Computed values

compound & symmetry & method & result \\
\hline
palladium(II) fluoride & P3₁21 & DFT (r2SCAN) & electrons per atom (filled shells, Pd 4d) 8.4; band centre from the valence band top (filled shells, Pd 4d) -1.40 eV; electrons per atom (filled shells, F 2p) 5.5; band centre from the valence band top (filled shells, F 2p) -4.87 eV \\
Sc2GaAl2 & Amm2 & DFT (r2SCAN) & electrons per atom (filled shells, Sc 3d) 2.0; band centre from the Fermi level (filled shells, Sc 3d) -1.61 eV; electrons per atom (filled shells, Ga 4s) 1.1; band centre from the Fermi level (filled shells, Ga 4s) -6.96 eV; electrons per atom (filled shells, Ga 4p) 2.4; band centre from the Fermi level (filled shells, Ga 4p) -3.11 eV \\
YScGa2 & Amm2 & DFT (r2SCAN) & electrons per atom (filled shells, Ga 4p) 2.5; band centre from the Fermi level (filled shells, Ga 4p) -2.01 eV \\
Ag₂AuSn₂ & P1̄ & DFT (r2SCAN) & electrons per atom (filled shells, Ag 4d) 9.8; band centre from the Fermi level (filled shells, Ag 4d) -5.15 eV; electrons per atom (filled shells, Au 5d) 9.7; band centre from the Fermi level (filled shells, Au 5d) -4.85 eV; electrons per atom (filled shells, Sn 5s) 1.7; band centre from the Fermi level (filled shells, Sn 5s) -7.22 eV \\
CeY2In3Te6 & C2/m & r2SCAN+rVV10 & electrons per atom (filled shells, In 5p) 1.1; electrons per atom (filled shells, Te 5s) 1.7; band centre from the valence band top (filled shells, Te 5s) -11.79 eV; electrons per atom (filled shells, Te 5p) 4.5; band centre from the valence band top (filled shells, Te 5p) -3.34 eV \\
Cs3Ag2Br6 & I4/mmm & r2SCAN+rVV10 & electrons per atom (filled shells, Cs 5p) 6.0; band centre from the Fermi level (filled shells, Cs 5p) -7.05 eV; electrons per atom (filled shells, Ag 4d) 9.7; band centre from the Fermi level (filled shells, Ag 4d) -3.07 eV; electrons per atom (filled shells, Br 4p) 5.6; band centre from the Fermi level (filled shells, Br 4p) -1.74 eV \\
Mn₃Ni₅ & Cmmm & DFT (r2SCAN) & electrons per atom (filled shells, Mn 3d) 5.6; band centre from the Fermi level (filled shells, Mn 3d) -3.07 eV; electrons per atom (filled shells, Ni 3d) 8.8; band centre from the Fermi level (filled shells, Ni 3d) -2.10 eV \\
Ta2V3Ga & R-3m & DFT (r2SCAN) & electrons per atom (filled shells, Ga 4p) 2.6; band centre from the Fermi level (filled shells, Ga 4p) -3.12 eV \\
Na₃Mn₂PuO₆ & C2/m & r2SCAN+U & electrons per atom (filled shells, O 2p) 5.0; band centre from the valence band top (filled shells, O 2p) -3.26 eV \\
NbIr₅Al₄ & P4/mmm & DFT (r2SCAN) & electrons per atom (filled shells, Nb 4d) 4.1; band centre from the Fermi level (filled shells, Nb 4d) -2.69 eV; electrons per atom (filled shells, Ir 5d) 8.1; band centre from the Fermi level (filled shells, Ir 5d) -3.65 eV; electrons per atom (filled shells, Al 3p) 2.2; band centre from the Fermi level (filled shells, Al 3p) -5.24 eV \\
Ca₃C₃I₂ & Cmcm & DFT (r2SCAN) & electrons per atom (filled shells, C 2p) 3.6; electrons per atom (filled shells, I 5p) 5.7; band centre from the valence band top (filled shells, I 5p) -3.17 eV \\
RbPuCl₆ & P3̄1c & r2SCAN+U & electrons per atom (filled shells, Rb 4p) 6.0; band centre from the valence band top (filled shells, Rb 4p) -8.49 eV; electrons per atom (filled shells, Pu 6d) 2.4; electrons per atom (filled shells, Pu 5f) 4.8; band centre from the valence band top (filled shells, Pu 5f) -1.57 eV; electrons per atom (filled shells, Cl 3p) 5.3 \\
C14H15Cl2N3Zn & P-1 & r2SCAN+rVV10 & electrons per atom (filled shells, N 2p) 3.3; band centre from the valence band top (filled shells, N 2p) -5.32 eV; electrons per atom (filled shells, H 1s) 0.7; band centre from the valence band top (filled shells, H 1s) -6.23 eV; electrons per atom (filled shells, Zn 3d) 10; band centre from the valence band top (filled shells, Zn 3d) -6.06 eV \\
ScMg₂Pd₅ & I4/mmm & DFT (r2SCAN) & electrons per atom (filled shells, Sc 3d) 1.7; band centre from the Fermi level (filled shells, Sc 3d) -2.73 eV; electrons per atom (filled shells, Pd 4d) 9.5; band centre from the Fermi level (filled shells, Pd 4d) -3.02 eV \\
Ba₄AuGa & P4/mmm & r2SCAN+rVV10 & electrons per atom (filled shells, Ga 4p) 2.9; band centre from the Fermi level (filled shells, Ga 4p) -0.99 eV \\
BaPtBi & P6̄m2 & r2SCAN+rVV10 & electrons per atom (filled shells, Bi 6p) 4.0; band centre from the Fermi level (filled shells, Bi 6p) -2.42 eV \\